Within r2SCAN+rVV10, Cu<sub>11</sub>Mg<sub>2</sub>BeInSn<sub>5</sub>Te<sub>20</sub> (P1) is found to have a volumetric mass density of 5.84 g/cm³, a signed distance to the hull of all other phases (positive above) of 23 meV/atom and an E<sub>coh</sub> of 3.34 eV/atom. Sr<sub>5</sub>Nb<sub>2</sub>O<sub>10</sub> (C2) was studied in r2SCAN+rVV10, where its shear modulus equals 51 GPa and its Young's modulus E equals 132 GPa. Within DFT-r2SCAN, the (110) Sc<sub>2</sub>Zr<sub>3</sub>CoNi<sub>4</sub>Sn<sub>5</sub> surface (C2) is found to have a surface energy σ of 1.8 J/m2. VWGaB2 (Pmmn) was studied in DFT-r2SCAN, where its volumetric mass density equals 10.23 g/cm³, its signed distance to the hull of all other phases (positive above) equals 107 meV/atom, its E<sub>coh</sub> equals 6.02 eV/atom and its DOS at the Fermi level equals 0.29 per eV per atom. the (010) wurtzite-derived Mg<sub>2</sub>SbN<sub>3</sub> surface was studied in r2SCAN+rVV10, where its surface energy σ equals 1.7 J/m2. Be<sub>2</sub>Sn<sub>3</sub>Se<sub>3</sub>S<sub>3</sub>Cl<sub>4</sub> (P-1) was studied in DFT-r2SCAN, where its atomic volume equals 30 Å3/atom. Within r2SCANh, Ag<sub>2</sub>In<sub>2</sub>TeSe<sub>3</sub> (C2) is found to have a calculated direct gap E<sub>g</sub>^dir of 0.98 eV, a volumetric mass density of 5.72 g/cm³ and a signed distance to the hull of all other phases (positive above) of 7 meV/atom. Within DFT-r2SCAN, the (010) surface of TiTaVCo3Ge2Bi (Cm) (no spin) is found to have an E<sub>vac</sub> − E<sub>F</sub> of 4.3 eV. Within DFT-HSE06, CsTbMnS3 (#63) (remark: 4f levels left out) is found to have a calculated direct gap E<sub>g</sub>^dir of 3.14 eV and a calculated band gap with SOC of 3.09 eV. Within r2SCAN+D4, Sb<sub>4</sub>Te<sub>3</sub> (R-3m) is found to have a calculated band gap of 0.0 eV. Within r2SCAN+rVV10, CsGaF<sub>3</sub> (Fm-3m) is found to have a formation energy per atom of -2.8 eV/atom. BaSrYCu<sub>4</sub>O<sub>8</sub> (Amm2) was studied in DFT-r2SCAN, where its calculated band gap equals 0.0 eV.